First-principles data

gas-phase reaction GaCl3(NMe3) → GaCl3 + NMe3 by a collision-limit estimate on r2SCAN-D4//PBE0-D3(BJ) (remark: not checked against measurements) => log10 of an upper bound on the high-pressure rate constant in s⁻¹ (200 °C) 1.4, log10 of an upper bound on the high-pressure rate constant in s⁻¹ (300 °C) 4.4, log10 of an upper bound on the high-pressure rate constant in s⁻¹ (400 °C) 6.5
gas-phase reaction Ir(Me-amd)(C2H4)2 → Ir(Me-amd)(C2H4) + C2H4, Me-amd: N,N'-dimethylacetamidinato by a collision-limit estimate on r2SCAN-D4//PBE0-D3(BJ) (remark: not checked against measurements) => log10 of an upper bound on the high-pressure rate constant in s⁻¹ (200 °C) -5.0, log10 of an upper bound on the high-pressure rate constant in s⁻¹ (300 °C) -0.9, log10 of an upper bound on the high-pressure rate constant in s⁻¹ (400 °C) 2.0
gas-phase reaction ScCl2I → ScCl2 + I by a collision-limit estimate on r2SCAN-D4//PBE0-D3(BJ) (remark: not checked against measurements) => log10 of an upper bound on the high-pressure rate constant in s⁻¹ (200 °C) -22.8, log10 of an upper bound on the high-pressure rate constant in s⁻¹ (300 °C) -15.9, log10 of an upper bound on the high-pressure rate constant in s⁻¹ (400 °C) -11.1
gas-phase reaction Ga(NMe2)2 → Ga(NMe2) + NMe2 by a collision-limit estimate on ωB97M-V//PBE0-D3(BJ) (remark: not checked against measurements) => log10 of an upper bound on the high-pressure rate constant in s⁻¹ (200 °C) 8.1, log10 of an upper bound on the high-pressure rate constant in s⁻¹ (300 °C) 9.9, log10 of an upper bound on the high-pressure rate constant in s⁻¹ (400 °C) 11.2
gas-phase reaction [Mg(NHtBu)2]2 → 2 Mg(NHtBu)2 by a collision-limit estimate on PBE0-D3(BJ) (remark: not checked against measurements) => log10 of an upper bound on the high-pressure rate constant in s⁻¹ (200 °C) -7.7, log10 of an upper bound on the high-pressure rate constant in s⁻¹ (300 °C) -2.6, log10 of an upper bound on the high-pressure rate constant in s⁻¹ (400 °C) 1.0
the gas-phase reaction Al(NH2)2(NMe2) → Al(NH2)2 + NMe2 by a collision-limit estimate on r2SCAN-D4//PBE0-D3(BJ) (remark: not checked against measurements) => log10 of an upper bound on the high-pressure rate constant in s⁻¹ (200 °C) -19.9, log10 of an upper bound on the high-pressure rate constant in s⁻¹ (300 °C) -13.1, log10 of an upper bound on the high-pressure rate constant in s⁻¹ (400 °C) -8.3
gas-phase reaction BiH2(SiMe3) → BiH2 + SiMe3 by a collision-limit estimate on ωB97M(2)//PBE0-D3(BJ) (remark: not checked against measurements) => log10 of an upper bound on the high-pressure rate constant in s⁻¹ (200 °C) -8.0, log10 of an upper bound on the high-pressure rate constant in s⁻¹ (300 °C) -3.5, log10 of an upper bound on the high-pressure rate constant in s⁻¹ (400 °C) -0.4
gas-phase reaction Rh(tfac)3 → Rh(tfac)2 + tfac, tfac: trifluoroacetylacetonato by a collision-limit estimate on ωB97M(2)//PBE0-D3(BJ) (remark: not checked against measurements) => log10 of an upper bound on the high-pressure rate constant in s⁻¹ (200 °C) -12.9, log10 of an upper bound on the high-pressure rate constant in s⁻¹ (300 °C) -6.8, log10 of an upper bound on the high-pressure rate constant in s⁻¹ (400 °C) -2.5
gas-phase reaction Ti(NMe2)3 → Ti(NMe2)2 + NMe2 by a collision-limit estimate on PBE0-D3(BJ) (remark: not checked against measurements) => log10 of an upper bound on the high-pressure rate constant in s⁻¹ (200 °C) -16.9, log10 of an upper bound on the high-pressure rate constant in s⁻¹ (300 °C) -10.6, log10 of an upper bound on the high-pressure rate constant in s⁻¹ (400 °C) -6.1
gas-phase reaction Rh(CO)4 → Rh(CO)3 + CO by a collision-limit estimate on r2SCAN-D4//PBE0-D3(BJ) (remark: not checked against measurements) => log10 of an upper bound on the high-pressure rate constant in s⁻¹ (200 °C) 5.5, log10 of an upper bound on the high-pressure rate constant in s⁻¹ (300 °C) 7.8, log10 of an upper bound on the high-pressure rate constant in s⁻¹ (400 °C) 9.3
gas-phase reaction [CaBr2]2 → 2 CaBr2 by a collision-limit estimate on r2SCAN-D4//PBE0-D3(BJ) (remark: not checked against measurements) => log10 of an upper bound on the high-pressure rate constant in s⁻¹ (200 °C) -5.3, log10 of an upper bound on the high-pressure rate constant in s⁻¹ (300 °C) -1.4, log10 of an upper bound on the high-pressure rate constant in s⁻¹ (400 °C) 1.4
gas-phase reaction Mo(tBu)F5 → MoF5 + tBu by a collision-limit estimate on PBE0-D3(BJ) (remark: not checked against measurements) => log10 of an upper bound on the high-pressure rate constant in s⁻¹ (200 °C) 11.4, log10 of an upper bound on the high-pressure rate constant in s⁻¹ (300 °C) 13.0
gas-phase reaction Ge(NMe2)2(OH)2 → Ge(NMe2)(OH)2 + NMe2 by a collision-limit estimate on ωB97M-V//PBE0-D3(BJ) (remark: not checked against measurements) => log10 of an upper bound on the high-pressure rate constant in s⁻¹ (200 °C) -13.4, log10 of an upper bound on the high-pressure rate constant in s⁻¹ (300 °C) -7.5, log10 of an upper bound on the high-pressure rate constant in s⁻¹ (400 °C) -3.4
gas-phase reaction GeCl(OiPr)3 → Ge(OiPr)3 + Cl by a collision-limit estimate on PBE0-D3(BJ) (remark: not checked against measurements) => log10 of an upper bound on the high-pressure rate constant in s⁻¹ (200 °C) -27.1, log10 of an upper bound on the high-pressure rate constant in s⁻¹ (300 °C) -19.3, log10 of an upper bound on the high-pressure rate constant in s⁻¹ (400 °C) -13.8
the gas-phase reaction RuCp(SiH3)(CO)2 → RuCp(CO)2 + SiH3 by a collision-limit estimate on r2SCAN-D4//PBE0-D3(BJ) (remark: not checked against measurements) => log10 of an upper bound on the high-pressure rate constant in s⁻¹ (200 °C) -13.1, log10 of an upper bound on the high-pressure rate constant in s⁻¹ (300 °C) -7.6, log10 of an upper bound on the high-pressure rate constant in s⁻¹ (400 °C) -3.7
gas-phase reaction Zn(SiMe3)Cl → ZnCl + SiMe3 by a collision-limit estimate on r2SCAN-D4//PBE0-D3(BJ) (remark: not checked against measurements) => log10 of an upper bound on the high-pressure rate constant in s⁻¹ (200 °C) -13.1, log10 of an upper bound on the high-pressure rate constant in s⁻¹ (300 °C) -7.6, log10 of an upper bound on the high-pressure rate constant in s⁻¹ (400 °C) -3.7